{"compound": "elementary step CH3CH(CH3)NHCCH* → CH3CH(CH3)NCCH* + H* at the Co/Si-terminated (100) surface of CoSi", "method": "harmonic transition-state theory on rev-vdW-DF2", "remark": "this method missed its lab check on barriers", "log₁₀ of the forward rate constant kf (s⁻¹) at 200 °C": 6.2, "log₁₀ of the forward rate constant kf (s⁻¹) at 300 °C": 7.4, "log₁₀ of the forward rate constant kf (s⁻¹) at 400 °C": 8.3, "log10 kb (s⁻¹ per site, unit coverages) at 300 °C": 6.6, "log10 of the reaction probability per gas-surface collision at 300 °C": 0.0}
{"compound": "CH4* dissociation to CH3* + H* at the (111) surface of copper", "method": "harmonic transition-state theory on optB88-vdW//rev-vdW-DF2", "remark": "the same calculation in rev-vdW-DF2 missed its lab check on barriers", "log₁₀ of the forward rate constant kf (s⁻¹) at 200 °C": -4.7, "log₁₀ of the forward rate constant kf (s⁻¹) at 300 °C": -2.0, "log₁₀ of the forward rate constant kf (s⁻¹) at 400 °C": -0.1, "log10 kb (s⁻¹ per site, unit coverages) at 300 °C": 7.3, "log10 of the reaction probability per gas-surface collision at 300 °C": -13.2}
{"compound": "SiH3F(ads) → SiH2F(ads) + H(ads) on Si-terminated Mo5Si3(110)", "method": "harmonic transition-state theory on optB88-vdW//rev-vdW-DF2", "remark": "the same calculation in rev-vdW-DF2 missed its lab check on barriers; the barrier may be too low, as DFT didn't follow the whole path; it probably has a faster way to split", "log₁₀ of the forward rate constant kf (s⁻¹) at 200 °C": 12.8, "log₁₀ of the forward rate constant kf (s⁻¹) at 300 °C": 12.8, "log₁₀ of the forward rate constant kf (s⁻¹) at 400 °C": 12.8, "log10 kb (s⁻¹ per site, unit coverages) at 300 °C": 6.4, "log10 of the reaction probability per gas-surface collision at 300 °C": 0.0}
{"compound": "SiH2Br2* → SiHBr2* + H* on C49 TiSi2(021) (Si-terminated, a < c < b setting)", "method": "harmonic transition-state theory on RPBE//rev-vdW-DF2", "remark": "DFT didn't follow the whole path; the reactant is unbound in this method, so this means little", "log₁₀ of the forward rate constant kf (s⁻¹) at 200 °C": 7.7, "log₁₀ of the forward rate constant kf (s⁻¹) at 300 °C": 8.4, "log₁₀ of the forward rate constant kf (s⁻¹) at 400 °C": 8.9}
{"compound": "elementary step CH2CH* → C2H2* + H* at the Al/Rh-terminated (110) surface of RhAl", "method": "harmonic transition-state theory on optB88-vdW//rev-vdW-DF2", "remark": "the same calculation in rev-vdW-DF2 missed its lab check on barriers", "log₁₀ of the forward rate constant kf (s⁻¹) at 200 °C": 6.5, "log₁₀ of the forward rate constant kf (s⁻¹) at 300 °C": 7.6, "log₁₀ of the forward rate constant kf (s⁻¹) at 400 °C": 8.4, "log10 kb (s⁻¹ per site, unit coverages) at 300 °C": 3.7}
{"compound": "CH3I(ads) → CH3(ads) + I(ads) on Si-terminated NbSi2(10-12)", "method": "harmonic transition-state theory on optB88-vdW//rev-vdW-DF2", "remark": "the same calculation in rev-vdW-DF2 missed its lab check on barriers", "log₁₀ of the forward rate constant kf (s⁻¹) at 200 °C": 5.8, "log₁₀ of the forward rate constant kf (s⁻¹) at 300 °C": 7.0, "log₁₀ of the forward rate constant kf (s⁻¹) at 400 °C": 7.9, "log10 kb (s⁻¹ per site, unit coverages) at 300 °C": -7.1, "log10 of the reaction probability per gas-surface collision at 300 °C": -2.6}
{"compound": "HCN* dissociation to CN* + H* at the (111) surface of rhodium", "method": "harmonic transition-state theory on r2SCAN+rVV10//rev-vdW-DF2", "remark": "the same calculation in rev-vdW-DF2 missed its lab check on barriers; the slab's lower magnetic state isn't used", "log₁₀ of the forward rate constant kf (s⁻¹) at 200 °C": 6.9, "log₁₀ of the forward rate constant kf (s⁻¹) at 300 °C": 8.2, "log₁₀ of the forward rate constant kf (s⁻¹) at 400 °C": 9.1, "log10 kb (s⁻¹ per site, unit coverages) at 300 °C": 5.6, "log10 of the reaction probability per gas-surface collision at 300 °C": 0.0}
{"compound": "the reaction Al(CH3CH(CH2)CH3)Br2* → AlBr2* + CH3CH(CH2)CH3* on Al-terminated Al3Ti(110)", "method": "harmonic transition-state theory on optB88-vdW//rev-vdW-DF2", "remark": "the same calculation in rev-vdW-DF2 missed its lab check on barriers", "log₁₀ of the forward rate constant kf (s⁻¹) at 200 °C": 7.4, "log₁₀ of the forward rate constant kf (s⁻¹) at 300 °C": 8.2, "log₁₀ of the forward rate constant kf (s⁻¹) at 400 °C": 8.8, "log10 kb (s⁻¹ per site, unit coverages) at 300 °C": 10.3, "log10 of the reaction probability per gas-surface collision at 300 °C": 0.0}